Calculated properties

rutile IrO$_2$, (001) in-plane biaxial strain of -2.25%; GGA-PBEsol; electronic DOS in a window of about ±0.2 eV centered on the Fermi energy 0.451 states/eV per atom; E$_{strained}$ − E$_{unstrained}$ 17.52 meV atom⁻¹; avg. in-plane stress (+ = tension) -11.90 GPa
orthorhombic ordered ZrTa$_{0.5}$Nb$_{0.5}$N$_2$ [Pmm2], (001) in-plane biaxial strain of +1%; r²SCAN+rVV10; electronic DOS in a window of about ±0.2 eV centered on the Fermi energy 0.313 states/eV per atom
tetragonal AlZr$_2$ [I4/mcm], (001) in-plane biaxial strain of -1%; WC; electronic DOS in a window of about ±0.2 eV centered on the Fermi energy 1.084 states/eV per atom
delta′-NbN, (0001) in-plane biaxial strain of +0.8%; LDA; electronic DOS in a window of about ±0.2 eV centered on the Fermi energy 0.218 states/eV per atom; Fermi velocity averaged over the Fermi surface 4.746 10⁵ m/s